formula	space group	method	average volume per atom [A^3/atom]
monoclinic BiSc3Se2Te4	Pm	SevenNet-0 (machine-learned potential)	33.6